Au4CaO8Sr (space group I-4, tetragonal) | PBEsol | speed of sound (shear waves, polycrystal): 2.245 km/s | θ_D^el: 315.4 K
ScAlO3 (space group R3c) | PBEsol | bulk modulus K: 189 GPa; vs expt.: ScAlO3 (GdFeO3-type perovskite, Pnma): bulk modulus = 218 GPa (isothermal, from high-pressure compression)
(100) AlAs2Ga2Sb surface (space group Imm2, orthorhombic), 4.1 Å slab | RPBE (remark: doubtful: it includes the strain energy of another functional's geometry) | E_surf: 0.37 J m-2
Ga4TeSe3 (space group P3m1), Sb substituting for Se (site 6 of 6), 1 in 18 | PBE+D3(BJ) | calculated gap between the highest occupied and lowest unoccupied levels: 0.000 eV
Br2ClP3Zn6 (space group P31m, trigonal) | HSE06 | calculated band gap: 0.65 eV
Mn2Fe5Co (space group C2/m) | PBE | average DOS within approximately ±0.4 eV of the Fermi level: 1.138 states/eV per atom | near-E_F spin polarization: 37.18 % | maximum local spin moment: 2.299 μB
NaPSn (space group P6_3mc, hexagonal) | PBE | volume: 26.2 A^3/atom
(010) CHf3NZr surface (space group Amm2, orthorhombic), 15.1 Å slab | PBEsol | electron work function: 3.45 eV
C3Hf2N3NbZr3 (space group P31m, trigonal) | r²SCAN (remark: doubtful: it includes the strain energy of another functional's geometry) | enthalpy of mixing ΔH_mix from the P3m1 end members HfZrCN and NbZrCN: 3.465 meV atom⁻¹
CHfW (space group P3m1, trigonal) | PBE | average DOS within approximately ±0.4 eV of the Fermi level: 0.412 states/eV per atom
(11-20) CdPbSeTe surface (space group R3m, rhombohedral), 6.5 Å slab | PBE | ionization energy: 4.96 eV
Sn2SiGe7C10 (space group C2) | MACE-MPA-0 (machine-learned potential) | Hill shear modulus: 98.72 GPa | Young's modulus (Voigt–Reuss–Hill average): 250.3 GPa | highest Gamma-point phonon wavenumber of the calculated cell: 686.5 cm^-1 | enthalpy of mixing ΔH_mix from the I-4m2 end members SnSi4C5 and SnGe4C5: 5.889 meV atom⁻¹ | Hill-averaged Poisson ratio: 0.268 | hardness (Vickers, empirical estimate): 14.91 GPa
Al3GaIn2N6 (space group P3m1, trigonal), neutral indium antisite on the aluminum site (site 2 of 3), 36-atom supercell | PBE+D3(BJ) | calculated largest gap near E_F: 0.931 eV | calculated gap between the highest occupied and lowest unoccupied levels: 0.931 eV
(0001) D019 Fe3Ga surface, 8.2 Å slab | PBEsol | E_surf: 2.17 J m-2
w-BN (space group P63mc), (10-10) surface, 6.6 Å film | WC | electron affinity (EA): 1.39 eV; vs expt.: BN (cubic, F-43m): electron affinity = -0.3 eV
(001) FeB-type manganese monoboride surface (space group Pnma, orthorhombic), 4.1 Å slab | vdW-DF-C09 (remark: doubtful) | electron work function: 4.89 eV